DFT results

crystal & case & method & remark & electronic energy of the singlet relative to the triplet [eV] \\
\hline
gaseous VO(OiPr)2⁻ & triplet, anion of: diisopropoxooxovanadium & r²SCAN-D4//ωB97X-D3(BJ) & the singlet is spin-contaminated, so the true gap may differ much & 0.10 \\
gaseous MoCl4I⁻ & triplet, anion of: tetrachloroiodomolybdenum & PBE0-D3(BJ)//ωB97X-D3(BJ) & the singlet is spin-contaminated, so the true gap is probably about twice this & 0.35 \\
gaseous RhS2⁺ & triplet, rearranged, cation of: rhodium disulfide & PBE0-D3(BJ)//ωB97X-D3(BJ) & the singlet is spin-contaminated, so the true gap is probably about twice this; a ground state's spin is unsure & 0.02 \\
gaseous RhCp(SMe2) & name: (cyclopentadienyl)(dimethyl sulfide)rhodium & B2GP-PLYP-D3(BJ)//ωB97X-D3(BJ) & a ground state's spin is unsure & -0.13 \\
gaseous RhFCl⁻ & triplet, anion of: chlorofluororhodium & ωB97M-V//ωB97X-D3(BJ) & the singlet is spin-contaminated, so the true gap is probably about twice this & 0.40 \\
gaseous NiCp2 & name: bis(cyclopentadienyl)nickel & r²SCAN-D4//ωB97X-D3(BJ) & the singlet is spin-contaminated, so the true gap is probably about twice this & 0.35 \\
gaseous IrI4⁻ & triplet, anion of: iridium tetraiodide & PBE0-D3(BJ)//ωB97X-D3(BJ) & a ground state's spin is unsure & 0.22 \\
gaseous ZrBr2 & name: zirconium dibromide & r²SCAN-D4//ωB97X-D3(BJ) & the singlet is spin-contaminated, so the true gap is probably about twice this & 0.17 \\